r2SCAN with spin-orbit coupling, self-consistent run on Hf2MnFe3 (space group P63/mmc) finished: MAE per unit volume K in r2SCAN with self-consistent spin-orbit coupling = 1.22 MJ/m³, self-consistent r2SCAN magnetic anisotropy energy per magnetic atom = 0.111 meV
r2SCAN with spin-orbit coupling, self-consistent run on RbBiFe2O5 (space group P4/mmm) finished: MAE per unit volume K in r2SCAN with self-consistent spin-orbit coupling = -1.47 MJ/m³, self-consistent r2SCAN magnetic anisotropy energy per magnetic atom = -0.549 meV
r2SCAN with spin-orbit coupling, self-consistent run on LiMnTe2 (space group P-3m1) finished: MAE per unit volume K in r2SCAN with self-consistent spin-orbit coupling = -1.73 MJ/m³, self-consistent r2SCAN magnetic anisotropy energy per magnetic atom = -1.038 meV
r2SCAN with spin-orbit coupling, self-consistent run on L12 Mn3Rh (space group Pm-3m) finished: MAE per unit volume K in r2SCAN with self-consistent spin-orbit coupling = 1.50 MJ/m³, self-consistent r2SCAN magnetic anisotropy energy per magnetic atom = 0.175 meV
r2SCAN with spin-orbit coupling, self-consistent run on FeBrF2 (space group Immm) finished: MAE per unit volume K in r2SCAN with self-consistent spin-orbit coupling = 1.24 MJ/m³, self-consistent r2SCAN magnetic anisotropy energy per magnetic atom = 0.587 meV